DFT results

DFT-HSE06 predicts that a $\mathrm{Sb_{Si}}$ center in 3C-SiC has a Sb–C nearest-neighbour bond length for charge +1 of 2.05 Å and an antimony displacement from the lattice site in the +1 charge state of 0.00 Å.